First-principles data

DFT-r2SCAN run on WV4Zr (F-43m, cubic), neutral Zr monovacancy (v_Zr), supercell of 24 atoms finished: DOS within ~0.4 eV of E_F = 1.269 states/eV per atom
MACE-MPA-0 (machine-learned potential) run on ordered LaInZnTe0.5Se2.5 (Pm, monoclinic) finished: polycrystalline shear modulus in the Voigt-Reuss-Hill approximation = 12.32 GPa, modulus of elasticity (Hill average) = 30.38 GPa, highest Γ-point phonon frequency of the simulation cell = 194.7 cm^-1, mixing energy relative to LaInZnTe3 and LaInZnSe3 in the P21/m structure = 8.569 meV atom⁻¹, Hill-averaged Poisson ratio = 0.233, v_L (polycrystal) = 2.664 km/s
DFT-PBEsol run on Y2IrNi (Fm-3m), (110) surface, 9.5 Å film finished: calculated band gap E_g = 0.00 eV
GFN1-xTB (tight binding) run on Ge3C5 (Cm, monoclinic) finished: mean atomic volume = 10.5 Å^3/atom
r²SCAN+D3(BJ) run on chalcopyrite CuTlS2 (I-42d), neutral Tl-on-S antisite, 32-atom cell finished: calculated energy gap between occupied and unoccupied states = 0.000 eV
rMS-RPBEl run on PtCaSi(001) (P213, cubic), 12.6-Å-thick slab (remark: doubtful: it includes the strain energy of another functional's geometry) finished: surface energy σ = 1.26 J/m2
DFT-HSE06 run on ScPd4Ga2Al (R-3m) finished: DOS within ~0.2 eV of E_F = 0.344 states/eV per atom
DFT-HSE06 run on ordered Cd0.5Zn0.5S (P-4m2, tetragonal) finished: formation enthalpy = -0.86 eV atom⁻¹
DFT-PBEsol run on Zn5HgS4Se2 (P1, triclinic), neutral antisite S on the Se sublattice (S_Se) (next to 4 Zn), supercell of 24 atoms finished: calculated widest gap in the density of states around E_F = 0.828 eV, calculated energy gap between occupied and unoccupied states = 0.828 eV
v2-sregTM run on Ti2Pt2Se7Te (Pm) finished: DOS within ~0.4 eV of E_F = 0.366 states/eV per atom
DFT-r2SCAN run on Rh3Ir3Sc2B4 (P2/m, monoclinic), Pd incorporated on the Rh sublattice (Pd_Rh) (site 1 of 3), site fraction 1/6 finished: DOS within ~0.4 eV of E_F = 0.359 states/eV per atom
HSE06+D3 run on Hf2ZrS4Se2 (C2), sheet, 2 layers finished: calculated direct band gap = 2.240 eV, m_h* (harmonic average over directions) = 0.248 mₑ